Computed values

1. GaAs:Si (F-43m, N_Si = 3.4×10²⁰ cm⁻³, 1.56% of Ga sites), neutral dopants in a periodic supercell, undoped r2SCAN lattice parameters, without SOC: TASK on r2SCAN geometries (remark: the same calculation in HSE06 missed its lab check) theoretical Δ(EC − EV) on doping for the host-like band edges -0.042 eV
2. SiGe:Sb (F-43m, N_Sb = 3.7×10²⁰ cm⁻³, 1.56% of Si sites), ordered alloy supercell, periodic charge-neutral doping, pristine r2SCAN lattice constants, SOC not included: HSE06 on r2SCAN geometries (remark: this method missed its lab check) theoretical Δ(EC − EV) on doping for the host-like band edges -0.023 eV
3. P63mc 4H-SiC with 0.781% substitution of Si by P (3.8×10²⁰ cm⁻³), uncharged dopants in a regular array, each on a quasi-cubic site next to 4 carbon atoms, r2SCAN lattice as before doping, 3m symmetry at the dopant, SOC ignored: TASK on r2SCAN geometries (remark: the same calculation in HSE06 missed its lab check; another form is close in energy, and other methods may prefer it) theoretical Δ(EC − EV) on doping for the host-like band edges -0.026 eV
4. Si:B (Fd-3m, 3.12 at.% substitutional, N_B = 1.5×10²¹ cm⁻³), neutral dopants in a periodic supercell, undoped r2SCAN lattice parameters, without SOC: LAK on r2SCAN geometries (remark: the same calculation in HSE06 missed its lab check) theoretical Δ(EC − EV) on doping for the host-like band edges -0.015 eV
5. InAs:S (F-43m, N_S = 5.6×10²⁰ cm⁻³, 3.12% of As sites), neutral dopants in a periodic supercell, lattice constants fixed at the undoped r2SCAN+rVV10 values, without SOC: HSE06 on r2SCAN geometries (remark: this method missed its lab check) theoretical Δ(EC − EV) on doping for the host-like band edges -0.056 eV
6. silicon (space group Fd-3m) substitutionally doped with boron to 2.3×10²⁰ atoms/cm³ (0.463 atomic percent), neutral dopants in a periodic supercell, undoped r2SCAN lattice parameters, without SOC: TASK on r2SCAN geometries (remark: the same calculation in HSE06 missed its lab check) theoretical Δ(EC − EV) on doping for the host-like band edges -0.011 eV
7. heavily doped β-Ga2O3 (C2/m) in which Cl occupies 1.11% of the O positions (N_Cl = 6.3×10²⁰ cm⁻³), periodic array of neutral dopants, site beside 3 Ga (1 of them tetrahedral), at the undoped r2SCAN lattice, no spin-orbit coupling: TASK on r2SCAN geometries (remark: the same calculation in HSE06 missed its lab check) theoretical Δ(EC − EV) on doping for the host-like band edges -0.022 eV
8. F-43m SiGe with [Ga_Si] = 1.5×10²¹ cm⁻³ (6.25% of Si sites), ordered alloy supercell, periodic charge-neutral doping, pristine r2SCAN lattice constants, SOC not included: TASK on r2SCAN geometries (remark: the same calculation in HSE06 missed its lab check) theoretical Δ(EC − EV) on doping for the host-like band edges -0.086 eV